{"compound": "double perovskite Sr2CaMoO6", "system": "point defect Li_{Ca}, Δμ at the growth limit of lowest defect ΔH_f", "method": "r2SCAN with HSE06 band edges", "formation energy with Fermi level at valence band top (charge +1) [eV]": 0.28, "formation energy with Fermi level at valence band top (charge 0) [eV]": 1.22, "formation energy with Fermi level at valence band top (charge -1) [eV]": 2.35}
{"compound": "AgCuGa2Se4", "space_group": "I-4", "system": "point defect V_{Cu}, Δμ at the growth limit of lowest defect ΔH_f", "method": "r2SCAN with HSE06 band edges", "formation energy with Fermi level at valence band top (charge 0) [eV]": 0.39, "formation energy with Fermi level at valence band top (charge -1) [eV]": 0.43}
{"compound": "alpha-silicon nitride", "system": "point defect Be_{Si}, Wyckoff position 6c at (0.09, 0.83, 0.29), growth conditions giving the defect its lowest formation energy", "method": "r2SCAN with HSE06 band edges", "remark": "further charges may be stable", "formation energy with Fermi level at valence band top (charge 0) [eV]": 4.40, "formation energy with Fermi level at valence band top (charge -1) [eV]": 5.38, "formation energy with Fermi level at valence band top (charge -2) [eV]": 7.23}
{"compound": "AgMg2GaTe4", "space_group": "I-42m", "system": "Zn on Ga's site, in the growth that favours it most", "method": "r2SCAN+rVV10 with HSE06 band edges", "formation energy with Fermi level at valence band top (charge 0) [eV]": 1.10, "formation energy with Fermi level at valence band top (charge -1) [eV]": 1.25}